Within G0W0@ωB97X-D3(BJ)//ωB97X-D3(BJ), gaseous InH2F (name: fluorodihydridoindium) (remark: not checked against measurements) is found to have a binding energy of occupied level 2, counted from the highest, with levels of like energy grouped of 12.7 eV, a binding energy of occupied level 3, counted from the highest, with levels of like energy grouped of 13.1 eV, a binding energy of occupied level 4, counted from the highest, with levels of like energy grouped of 13.3 eV, a binding energy of occupied level 5, counted from the highest, with levels of like energy grouped of 15.4 eV, a binding energy of occupied level 6, counted from the highest, with levels of like energy grouped of 25.5 eV and a binding energy of occupied level 7, counted from the highest, with levels of like energy grouped of 34.1 eV.